Q: What does PET-OMat-S (machine-learned potential) give for SnGe3Se3Te in Cm, #8?
A: The enthalpy of formation is -0.24 eV/atom.

Task: estimate the MACE-MPA-0 (machine-learned potential) result for Pt2CuIn4 in R-3m.
Answer: enthalpy of formation -0.34 eV/atom